Relaxed structures from a DFT study of Al on Se's site in free-standing monolayer 1T-PtSe2

They can include metastable forms and reference structures, such as a clean host or a free molecule. Learned potentials proposed many of the starting structures, and made any amorphous part.

A slab (AlPt25Se49, net moment 1 μB), relaxed in rev-vdW-DF2:
75
Lattice="18.5935 0 0 -9.2967 16.1024 0 0 0 19" pbc="T T F"
Se 3.886 4.392 8.105
Se 14.706 4.391 8.106
Se 9.296 13.761 8.103
Se 5.576 1.069 8.241
Se 9.296 1.073 8.243
Se 13.016 1.069 8.241
Se 7.46 4.295 8.218
Se 11.131 4.295 8.218
Se -1.855 7.517 8.241
Se 1.853 7.516 8.241
Se 5.589 7.536 8.218
Se 9.296 7.515 8.208
Se 13.002 7.536 8.218
Se -3.718 10.737 8.243
Se -0.001 10.738 8.241
Se 3.716 10.737 8.243
Se 7.425 10.715 8.217
Se 11.167 10.715 8.217
Se -5.575 13.96 8.241
Se -1.859 13.955 8.241
Se 1.856 13.955 8.241
Se 5.573 13.96 8.241
Se 1.85 1.079 8.278
Se 16.742 1.079 8.278
Se -0.001 4.284 8.278
Pt 5.595 3.231 9.542
Pt 12.997 3.231 9.542
Pt 7.442 6.445 9.538
Pt 11.149 6.445 9.539
Pt 3.734 6.452 9.542
Pt 14.857 6.453 9.542
Pt 9.296 9.656 9.538
Pt 7.436 12.863 9.542
Pt 11.156 12.863 9.542
Pt 3.721 -0.001 9.582
Pt 7.437 0 9.568
Pt 11.155 0 9.567
Pt 14.871 -0.001 9.582
Pt 9.296 3.22 9.564
Pt 1.928 3.26 9.584
Pt 16.665 3.261 9.586
Pt -0.001 6.445 9.582
Pt -5.578 9.663 9.564
Pt -1.86 9.663 9.567
Pt 1.857 9.663 9.567
Pt 5.576 9.663 9.563
Pt -3.719 12.883 9.567
Pt -0.001 12.883 9.569
Pt 3.717 12.883 9.567
Pt 9.296 16.023 9.583
Al -0.001 2.147 10.406
Se 7.432 2.145 10.897
Se 11.16 2.145 10.897
Se 3.749 2.167 10.89
Se 14.843 2.167 10.89
Se -1.892 5.385 10.89
Se 1.89 5.385 10.89
Se 5.588 5.375 10.866
Se 9.296 5.374 10.874
Se 13.003 5.375 10.866
Se -3.715 8.586 10.896
Se -0.001 8.592 10.895
Se 3.713 8.586 10.896
Se 7.441 8.586 10.874
Se 11.15 8.586 10.874
Se -5.579 11.815 10.896
Se -1.861 11.809 10.894
Se 1.859 11.809 10.894
Se 5.577 11.815 10.896
Se 9.296 11.796 10.866
Se -7.44 14.993 10.89
Se -3.716 15.028 10.896
Se -0.001 15.03 10.894
Se 3.714 15.028 10.895
Se 7.438 14.994 10.889

A slab (AlPt25Se49, charge -1), relaxed in rev-vdW-DF2:
75
Lattice="18.5935 0 0 -9.2967 16.1024 0 0 0 19" pbc="T T F"
Se 3.923 4.412 8.088
Se 14.671 4.412 8.088
Se 9.297 13.72 8.087
Se 5.584 1.075 8.241
Se 13.01 1.075 8.242
Se 7.464 4.296 8.235
Se 11.129 4.296 8.235
Se -1.863 7.519 8.241
Se 1.863 7.519 8.241
Se 5.593 7.537 8.235
Se 9.297 7.514 8.229
Se 13 7.537 8.235
Se 0 10.736 8.236
Se 7.426 10.711 8.235
Se 11.168 10.711 8.235
Se -5.576 13.95 8.241
Se -1.858 13.955 8.236
Se 1.858 13.955 8.236
Se 5.576 13.95 8.241
Se 1.853 1.077 8.261
Se 9.297 1.079 8.251
Se 16.741 1.077 8.26
Se 0 4.286 8.261
Se -3.723 10.732 8.251
Se 3.723 10.732 8.251
Pt 3.721 -0.001 9.569
Pt 7.438 -0.001 9.568
Pt 11.156 -0.001 9.568
Pt 14.872 -0.001 9.57
Pt 5.602 3.228 9.551
Pt 9.297 3.221 9.578
Pt 12.991 3.228 9.551
Pt 1.923 3.257 9.557
Pt 16.67 3.257 9.557
Pt 0 6.444 9.569
Pt 7.444 6.445 9.556
Pt 11.15 6.445 9.556
Pt 3.738 6.458 9.551
Pt 14.856 6.458 9.551
Pt -5.579 9.661 9.578
Pt -1.858 9.663 9.568
Pt 1.858 9.663 9.568
Pt 5.579 9.661 9.578
Pt 9.297 9.655 9.555
Pt -3.717 12.882 9.568
Pt 0 12.882 9.565
Pt 3.717 12.882 9.568
Pt 7.432 12.857 9.551
Pt 11.161 12.857 9.55
Pt 9.297 16.028 9.557
Al 0 2.147 10.381
Se 7.431 2.133 10.913
Se 11.162 2.133 10.913
Se 3.741 2.17 10.867
Se 14.852 2.17 10.867
Se -1.89 5.376 10.867
Se 1.89 5.375 10.867
Se 5.585 5.372 10.872
Se 9.297 5.369 10.891
Se 13.008 5.372 10.872
Se -3.704 8.59 10.913
Se 0 8.589 10.892
Se 3.704 8.59 10.913
Se 7.439 8.587 10.891
Se 11.155 8.587 10.891
Se -5.569 11.821 10.912
Se -1.856 11.81 10.893
Se 1.856 11.81 10.893
Se 5.569 11.821 10.913
Se 9.297 11.8 10.872
Se -7.446 14.998 10.867
Se -3.717 15.028 10.891
Se 0 15.025 10.893
Se 3.717 15.028 10.891
Se 7.446 14.998 10.867
